Q: What does GGA-PBEsol give for Ge1 Ru6 Si2 (P-6)?
A: The lowest optical phonon at the zone centre (negative if imaginary) is 96.20 cm⁻¹, the resistivity from phonons at 300 K (in the basal plane) is 173.4 μΩ cm, the resistivity from phonons at 300 K (along c) is 64.77 μΩ cm, the electron-phonon coupling constant λ is 0.530 and the electrons' mean free path at 300 K is 2.102 nm.